DFT results

Co8InGaAl6 (Fmmm) was studied in AM05 (remark: doubtful: it includes the strain energy of another functional's geometry), where its ΔE_mix vs. Pmmm Co₄GaAl₃ and Pmmm Co₄InAl₃ equals 9.324 meV atom⁻¹.